Formula	Symmetry	Method	Shear modulus [GPa]	Young's modulus [GPa]
Cu<sub>2</sub>SiSeS<sub>2</sub>	Imm2	r²SCAN+rVV10	36	95
Gd2PdGe2	C2/m	r2SCAN meta-GGA	53	133
Y4ThPd15	P4/mmm	r2SCAN meta-GGA	61	160
BiCuTe	C2/m	r²SCAN+rVV10	11	28
GdMgIn	P-62m	r2SCAN meta-GGA	42	100
InSnS<sub>3</sub>	P-31m	r²SCAN+rVV10	11	29
Hf<sub>3</sub>Al<sub>3</sub>N	Fd-3m	r2SCAN meta-GGA	100	247
InGa7Si8O28	P1	r2SCAN meta-GGA	65	165